Simulation summary

* La2YO4 (No. 227): r2SCAN meta-GGA net moment 0.00 μB/atom
* ZrSnO4 (No. 113): HSE06 hybrid DFT net moment 0.00 μB/atom
* Ir2Ga2Si (P-3m1): DFT (PBEsol) net moment 0.00 μB/atom
* Ba3AlO4F (No. 62): r2SCAN meta-GGA net moment 0.00 μB/atom
* Sr3P2 (I-42d): r2SCAN+rVV10 net moment 0.00 μB/atom
* In3GaN4 (No. 121): r2SCAN meta-GGA net moment 0.00 μB/atom
* Pt2B (No. 136): HSE06 hybrid DFT net moment 0.00 μB/atom
* V3W (No. 225): r2SCAN meta-GGA net moment 0.00 μB/atom
* Mo3N4 (Pnnm): DFT (PBEsol) net moment 0.00 μB/atom
* Ba5In2Se6 (No. 166): r2SCAN meta-GGA net moment 0.00 μB/atom
* InBi (F-43m): r2SCAN+rVV10 net moment 0.00 μB/atom
* Sr2TiTaO6 (No. 87): r2SCAN+D3 net moment 0.00 μB/atom